Simulation summary

At the Boltzmann transport at a constant relaxation time (r2SCAN's bands fitted to HSE06's, with spin-orbit coupling) level, Bi$_{4}$SnTe$_{7}$ (P-3m1) (temperature: 600, bands: hse06, doping: 20) shows a S (n-type, 10²⁰ cm⁻³, 600 K, constant τ) of -127 uV/K, an electron conductivity effective mass m*$_{c}$ (n = 10²⁰ cm⁻³, T = 600 K) of 0.29 m_0, a complexity factor N$_{v}$*K* at an electron doping level of 10²⁰ cm⁻³ and T = 600 K of 3.0, a peak thermoelectric power factor (PF) for electrons at 600 K with a constant relaxation time of 10 fs of 16.5 μW/(cm K²), an n-type PF_max (best axis, 600 K, τ = 10 fs) of 22.8 μW/(cm K²) and a peak σS² along the most favorable axis relative to σS² along the least favorable axis at equal n-type doping (600 K) of 6.0.